Simulation summary

Within MVS, Ba2LaTi2O7 (I4/mmm) is found to have an electronic DOS in a window of about ±0.4 eV centered on the Fermi energy of 0.309 states/eV per atom.

Within HSEsol, the (001) surface of Pt3Cu4 (I4/mmm) (12.1 Å film) is found to have a calculated energy gap of 0.0 eV.

Within r²SCAN+rVV10, rhombohedral Lu8O8H3F5 (R3m) is found to have an average volume per atom of 12 Å3/atom.

hexagonal Mg2Ni3In (P63/mmc) was studied in DFT (r2SCAN), where its electronic DOS in a window of about ±0.4 eV centered on the Fermi energy equals 0.651 states/eV per atom.

the (010) monoclinic Y5ZrN6 surface (C2/m) (10.2 Å thick) was studied in r²SCAN+SOC (remark: doubtful: it includes the strain energy of another functional's geometry), where its surface energy per unit area equals 2.2 J/m².

tetragonal Cs2CuAuBr6 (I4/mmm) was studied in DFT (PBEsol), where its calculated widest DOS gap near the Fermi level EF equals 1.274 eV and its calculated E_LUMO − E_HOMO equals 0.563 eV.

Within HLE17, monoclinic Sb6S4Se2Te3 (Cm) (remark: doubtful) is found to have a harmonic average of the effective mass of holes over crystal directions of 0.483 m₀.

NiAu6Cu5 (Immm) was studied in PET-OMat-S (machine-learned potential), where its E_f equals 0.0 eV per atom.

Neutral v_O (site 4 of 8) in monoclinic Mg3Sn5O8 (Pm) (32-atom simulation cell) was studied in r²SCAN+D3(BJ), where its calculated widest DOS gap near the Fermi level EF equals 0.673 eV and its calculated E_LUMO − E_HOMO equals 0.673 eV.

The (110) surface of MgAgSn (F-43m) (4.6 Å film) was studied in DFT (r2SCAN) (remark: doubtful), where its electronic DOS in a window of about ±0.2 eV centered on the Fermi energy equals 0.536 states/eV per atom.

orthorhombic Mo3Co5 (Cmmm) was studied in RPA@PBEsol (remark: doubtful: it includes the strain energy of another functional's geometry), where its E_f equals 0.1 eV per atom.

Within PET-OMat-S (machine-learned potential), Pt_Ir in rhombohedral SrRu2IrGa4 (R-3m) (1/4 substitution) is found to have a substitution energy E_sub of -0.4 eV.

The (110) surface of rock-salt SrS (Fm-3m) (4.2 Å film) was studied in rVV10, where its ionization energy equals 4.8 eV.

A film with its surfaces parallel to the (100) planes of Au2Cu8Ge (thickness: approx. 13 Å, indexing: ordered cell, substitution: Hg for outermost Au) was studied in DFT (r2SCAN), where its electronic DOS in a window of about ±0.2 eV centered on the Fermi energy equals 0.360 states/eV per atom.

Within DFT (r2SCAN), S_O (4-fold site) in orthorhombic PbO2 (Pnma) (12.5% S doping) (remark: doubtful: the average over energy may be far from the value at the Fermi level itself, and can even change the other way) is found to have an electronic DOS in a window of about ±0.4 eV centered on the Fermi energy of 0.119 states/eV per atom.

Within DFT (r2SCAN), neutral v_Hf in cubic HfZrAl4 (F-43m) (24-atom simulation cell) is found to have an average nearest-neighbor outward relaxation at the defect site of 0.016 Å and a largest displacement of a host atom of 0.066 Å.

Within DFT (r2SCAN), neutral Si_Sn in trigonal SnGeSi4 (P-3m1) (36-site supercell, all Δμ = 0 relative to the elemental phases) is found to have an energy of formation of -0.6 eV.

Within hybrid DFT (HSE06), monoclinic Mg2Zn8Se2TeS7 (Pm) is found to have a CBM effective mass of 0.19 m₀.

Within hybrid DFT (HSE06), Cr_Al in L10 TiAl (1/16 substitution) is found to have an electronic DOS in a window of about ±0.4 eV centered on the Fermi energy of 0.612 states/eV per atom.

Within DFT (r2SCAN), Co_Pd in tetragonal TiPd (P4/mmm) (1/16 substitution) is found to have a lattice parameter a of 2.823 Å, a lattice parameter c of 3.804 Å, an average nearest-neighbor distance at the 12-coordinate dopant site of 2.726 Å and a volumetric strain based on volume per atom of -0.885 %.

A film with its surfaces parallel to the (11-20) planes of CoNiCu3 (roughly 7 Å in thickness, outermost Co sites occupied by Ir) was studied in BLYP, where its electronic DOS in a window of about ±0.2 eV centered on the Fermi energy equals 0.833 states/eV per atom, its spin polarization around the Fermi energy equals -41.44 % and its maximum local spin moment equals 1.663 μB.

Within DFT (r2SCAN), Bi_S (site 1 of 4) in triclinic RbSbS2 (P-1) (1/16 substitution) is found to have a calculated E_LUMO − E_HOMO of 0.564 eV.

Ti4Co7Ge6 (Im-3m) was studied in DFT (r2SCAN), where its lattice parameter a equals 7.591 Å.

monoclinic FeCoNi10 (C2/m) was studied in DFT (r2SCAN) (remark: doubtful: two programs disagree under PBEsol), where its E_f equals 0.0 eV per atom.

Cd_Ta in monoclinic LaTaO4 (P21/c) (1/4 substitution) was studied in DFT (PBEsol), where its substitution energy E_sub equals 11.9 eV.

the (100) orthorhombic BaYNO surface (Pca21) (3.6 Å thick) was studied in HISS, where its calculated lowest direct bandgap equals 2.023 eV.

Within SevenNet-0 (machine-learned potential), neutral v_Si in XA-type Fe2CoSi (32-site supercell, all Δμ = 0 relative to the elemental phases) is found to have an energy of formation of 3.1 eV.

Within hybrid DFT (HSE06), the (010) monoclinic In2Ga2P3As surface (Cm) (4.0 Å thick) is found to have an average nearest-neighbor distance ⟨dNN⟩ of 2.360 Å, a z_max − z_min of the slab's atomic positions of 2.575 Å and a min. internuclear distance of 2.295 Å.

Within hybrid DFT (HSE06), a sheet of Ge8S3Se3Te2 (Cm) (1 layer) is found to have a calculated energy gap of 1.6 eV.

orthorhombic AgAu3Cu2Ga4 (Amm2) was studied in DFT (r2SCAN), where its calculated energy gap equals 0.0 eV.

tetragonal MgScHfFe (P4mm) was studied in PET-OMat-S (machine-learned potential), where its elastic modulus C44 equals 42.47 GPa, its Poisson's ratio (Hill) equals 0.321, its longitudinal sound velocity vl (polycrystalline) equals 3.811 km s⁻¹, its transverse wave speed cT in a polycrystalline solid equals 1.959 km s⁻¹ and its ΘD (elastic) equals 243.2 K.

Ca_Y (5-fold site) in monoclinic Y5Ir3 (Cc) (1/20 substitution) was studied in hybrid DFT (HSE06), where its electronic DOS in a window of about ±0.4 eV centered on the Fermi energy equals 0.505 states/eV per atom.